| compound | space group | system | functional | result |
|---|---|---|---|---|
| Al$_{2}$BiS$_{4}$ | P4/nnc, no. 126 | - | r²SCAN | V/N 25 Å³ per atom |
| BiMg$_{2}$O$_{6}$Sc | R3, no. 146 | - | r²SCAN | 15 component of the elastic stiffness tensor in Voigt notation 1.6 GPa |
| Al$_{2}$La$_{6}$S$_{14}$Si | P3, no. 143 | electrons | r2SCAN with spin–orbit coupling | thermoelectric power (TEP) at 900 K with doping of 1e+18 per cubic centimetre -654 μV/K; thermoelectric power (TEP) at 900 K with doping of 1e+19 per cubic centimetre -456 μV/K; thermoelectric power (TEP) at 900 K with doping of 1e+20 per cubic centimetre -258 μV/K; thermoelectric power (TEP) at 900 K with doping of 1e+21 per cubic centimetre -67 μV/K |
| BaSrMgAs2 | Cmc21 | - | r2SCAN with spin–orbit coupling | S$_{undoped}$(600 K) with DOS scattering -722 μV/K; S$_{undoped}$(900 K) with DOS scattering -559 μV/K |
| LaMg$_{2}$Sb$_{2}$ | P-3m1, no. 164 | - | PBEsol with spin–orbit coupling | λ$_{ep}$ 0.34; partial λ of the lowest three phonon branches relative to λ$_{tot}$ 47 %; SC transition temperature (Tc) 0.00 K; anisotropic superconducting transition temperature 0.00 K; γ (with electron-phonon mass enhancement) 6.7 mJ/(K² mol of formula units); density of states at the Fermi level for both spins 0.43 per eV per atom |
| GaLiO$_{6}$Se$_{2}$ | I-42d, no. 122 | 300 K | r²SCAN | 50% thermal conductivity accumulation frequency 52 cm⁻¹; 90% thermal conductivity accumulation frequency 106 cm⁻¹ |
| Rb$_{3}$NpO$_{4}$(OH)$_{2}$·3H$_{2}$O | C2/c, no. 15 | - | r²SCAN | rms displacement of Rb along the a axis at 298 K 0.156 angstrom; rms displacement of Rb along the b axis at 298 K 0.152 angstrom; root-mean-square displacement of rubidium along the c axis at 298 K 0.157 angstrom; rms displacement of Np along the a axis at 298 K 0.114 angstrom; rms displacement of Np along the b axis at 298 K 0.111 angstrom; root-mean-square displacement of neptunium along the c axis at 298 K 0.106 angstrom |
| N$_{3}$PSi | P2$_{1}$, no. 4 | - | r²SCAN | vibrational contribution to the free energy at 50 K 118 meV/atom; vibrational contribution to the free energy at 100 K 117 meV/atom; vibrational contribution to the free energy at 200 K 114 meV/atom; vibrational contribution to the free energy at 298 K 107 meV/atom; vibrational contribution to the free energy at 600 K 58 meV/atom; vibrational contribution to the free energy at 1000 K -55 meV/atom |
| Ga$_{2}$GeMgN$_{4}$ | I-42m, no. 121 | - | r²SCAN | powder d$_{eff}$ 4.24 pm/V; d$_{max}$ for E(2ω) ∥ E(ω) 5.80 pm/V; Miller's delta 0.060 pm/V |
| GeKLaS$_{4}$ | P2$_{1}$, no. 4 | - | r2SCAN+rVV10 | specific heat c$_{v}$ at 298 K 0.422 kJ/(kg K) |
| Ca$_{2}$HfS$_{4}$ | Cmmm, no. 65 | 600 K | r²SCAN | 50% thermal conductivity accumulation frequency 64 cm⁻¹; 90% thermal conductivity accumulation frequency 179 cm⁻¹ |
| Al$_{2}$La$_{4}$O$_{9}$ | P2$_{1}$/c, no. 14 | 300 K | r²SCAN | κ$_{ph}$ 2.2 W/mK; κ$_{L}$ (isotopically pure) 2.2 W/mK; phonon thermal conductivity κ$_{ph}$ in grains of size 100 nm 1.6 W/mK; lattice contribution to the thermal diffusivity 1.1 mm²/s; isochoric volumetric heat capacity 2.05 MJ/(m³ K); heat-capacity-weighted phonon–phonon linewidth in per cent of frequency 3.2 |
| LaMnO$_{6}$SrTa | Pc, no. 7 | - | HSE | optical dielectric constant 4.22; optical index n 2.05; double refraction 0.023; below-gap reflectance 0.119; electronic polarizability α$_{e}$ 16.4 Å³ per formula unit |
| O$_{6}$Sr$_{2}$TaTm | P2$_{1}$/c, no. 14 | - | r²SCAN | mean phonon frequency ⟨ω⟩ for Sr atoms 130 cm⁻¹; mean phonon frequency ⟨ω⟩ for Tm atoms 151 cm⁻¹; mean phonon frequency ⟨ω⟩ for Ta atoms 182 cm⁻¹; mean phonon frequency ⟨ω⟩ for O atoms 400 cm⁻¹ |
| La$_{2}$MgO$_{4}$ | Cmce, no. 64 | holes | r2SCAN with spin–orbit coupling | peak thermoelectric power factor per relaxation time at 300 K 19 ×10¹⁰ W/(m K² s); peak thermoelectric power factor per relaxation time at 600 K 37 ×10¹⁰ W/(m K² s); peak thermoelectric power factor per relaxation time at 900 K 46 ×10¹⁰ W/(m K² s) |
| G-La2Si2O7 | P21/c | - | r²SCAN | vibrational contribution to the free energy at 50 K 79 meV/atom; vibrational contribution to the free energy at 100 K 78 meV/atom; vibrational contribution to the free energy at 200 K 68 meV/atom; vibrational contribution to the free energy at 298 K 51 meV/atom; vibrational contribution to the free energy at 600 K -33 meV/atom; vibrational contribution to the free energy at 1000 K -197 meV/atom |